- bare m-WO₃(001) surface, ordered monolayer of the thiol C12H10S (R-SH → RS* + H*, R = biphenyl-4-yl, H* on a surface anion), 1.84 molecules per square nanometre, with 1 in the computational cell: rev-vdW-DF2 (remark: this kind of calculation missed its lab check; protons moved, so the layer isn't quite the equation's product) d_SAM (top uncoated-surface atom to top adsorbate atom, excl. H) 4.8 Å
- TiO₂ (anatase, (101) surface, no adsorbates), ordered monolayer of the thiol C10H5F17S (R-SH → RS* + H*, R = 1H,1H,2H,2H-perfluorodecyl, H* on a surface anion), 3.45 molecules per square nanometre, with 2 in the computational cell: rev-vdW-DF2 (remark: this kind of calculation missed its lab check; protons moved, so the layer isn't quite the equation's product) d_SAM (top uncoated-surface atom to top adsorbate atom, excl. H) 13.8 Å
- pristine Co(0001), ordered monolayer of the thiol C2H6S (R-SH → RS* + ½ H2, R = ethyl), 5.44 molecules per square nanometre, with 2 in the computational cell: rev-vdW-DF2 (remark: this kind of calculation missed its lab check) d_SAM (top uncoated-surface atom to top adsorbate atom, excl. H) 4.3 Å
- bare α-Al₂O₃(0001) slab, ordered monolayer of the thiol C11H22S (R-SH → RS* + H*, R = undec-10-enyl, H* on a surface anion), 3.41 molecules per square nanometre, with 2 in the computational cell: rev-vdW-DF2 (remark: this kind of calculation missed its lab check) d_SAM (top uncoated-surface atom to top adsorbate atom, excl. H) 11.3 Å